Calculated properties

compound; symmetry; case; functional; remark; result
an extra Mo atom in amorphous WSi2; -; relaxed from the largest voids, mean over sites; r2SCAN; a learned potential made the glass; "Mo Bader charge at the local minimum 0.21 e; VB(Mo), relaxed site 14.9 Å3; magnetic moment on Mo at its relaxed site 0.0 μB; equilibrium distance between Mo and the closest atom 2.43 Å"
bare Mo(110); -; "surface Mo atom (bonded to 10 Mo, and to B of the adsorbate; level with the adsorbate-free surface's top heavy atom) beside the adsorbed product of the step BH3 → BH2* + H*, coverage 0.89 per nm²"; r2SCAN on r2SCAN+rVV10 geometries; the product may have lower forms; "Bader effective charge of molybdenum in the ground state 0.10 e; Mo Bader charge (core-hole state, incl. hole charge) -0.34 e"
Au; Fm-3m; Mo on Au's site at the intrinsic stacking fault on (111); r2SCAN; -; "molybdenum Bader net charge at the nearest site to the fault plane 1.07 e; shortest interatomic distance from Mo at the site adjacent to the fault plane (closest site) 2.895 Å; Q_Bader(Mo), far from the fault 1.07 e; Mo nearest-neighbour distance far from the fault plane 2.894 Å; relaxation volume far from the fault -0.1 Å3"
Ti2CN; I41/amd; Mo migration by the interstitial mechanism, an ordered alloy; r2SCAN; -; "net atomic charge of Mo from Bader analysis, lowest-energy state 0.91 e; magnetic moment of Mo in the lowest-energy state 0.0 μB; relaxation volume in the lowest-energy state 25.1 Å3; shortest Mo–N interatomic distance in the most stable configuration 1.91 Å; shortest Mo–C interatomic distance in the most stable configuration 1.92 Å; shortest Mo–Ti interatomic distance in the most stable configuration 2.06 Å"
bare anatase TiO2(101); -; "Mo atom (in Cl3MoO; bonded to O and 3 Cl, and to O of the surface) of reacted MoOCl4 (split into Cl3MoO (on O and Ti) and Cl (on Ti)), coverage 0.86 per nm²"; r2SCAN on r2SCAN+rVV10 geometries; other products may be lower; Bader effective charge of molybdenum in the ground state 2.49 e
clean NiAl(110); -; Mo atom (bonded to 6 F, and to Ni of the surface) of intact adsorbed MoF6, surface coverage 1.08 nm⁻²; r2SCAN on r2SCAN+rVV10 geometries; partly dissociated, with a bond stretched by over 18%; "Bader effective charge of molybdenum in the ground state 2.26 e; Mo Bader charge (core-hole state, incl. hole charge) 1.93 e; Mo atomic spin moment (ground state) 1.11 μB; local spin moment of Mo in the presence of the core hole 2.10 μB; number of electrons gained by the adsorbate on core-hole formation from Bader analysis, which overestimates the charge transfer 1.25"
one Mo atom on free-standing monolayer 1H-MoS2 with one S vacancy in the upper face, at 6% biaxial tension; -; where it lands from below; r2SCAN+rVV10; -; "Bader charge on the Mo atom 0.69 e; Hirshfeld spin moment of Mo 0.14 μB; net spin magnetization 0 μB; shortest molybdenum–sulfur distance 2.37 Å; nearest-neighbour Mo-Mo distance 2.46 Å"
molybdenite (MoS2); #194; Cl dopant on a S site neighboring the H interstitial, 2H polytype, at the measured lattice, charge 0, atom: Mo with 1 H at 1.62 Å and 5 S at 2.38 to 2.39 Å, 1.6 Å from the defect; r2SCAN; -; "ground-state partial charge on molybdenum from Bader analysis 1.17 e; defect-induced change in the Bader charge on molybdenum -0.07 e"
HfN; #225; Mo interstitial; r2SCAN; -; "Bader charge on Mo 0.22 e; Mo site moment, m(Mo) 0.0 μB; relaxation volume 26.3 Å3; closest Mo-N contact 2.05 Å; closest Mo-Hf contact 2.23 Å"
one Mo atom on free-standing graphene with a six-atom hole (one ring) whose 6 rim atoms are replaced by O; -; where it lands; r2SCAN+rVV10; -; "Bader charge on the Mo atom 0.11 e; Hirshfeld spin moment of Mo 5.70 μB; net spin magnetization 6 μB; shortest molybdenum–oxygen distance 3.34 Å"
bare W(110); -; "Mo atom (in C5MoO5; bonded to 5 C, and to 4 W of the surface) of the adsorbed product of the step Mo(CO)6 → Mo(CO)5* + CO*, coverage 0.88 per nm²"; r2SCAN on r2SCAN+rVV10 geometries; the product may have lower forms; "Bader effective charge of molybdenum in the ground state 1.10 e; Mo Bader charge (core-hole state, incl. hole charge) 0.70 e; number of electrons gained by the adsorbate on core-hole formation from Bader analysis, which overestimates the charge transfer 1.06"